| crystal | symmetry | functional | volume [Å3/atom] |
|---|---|---|---|
| thallium(I) orthovanadate (Tl3VO4) | No. 44 | DFT-r2SCAN | 20 |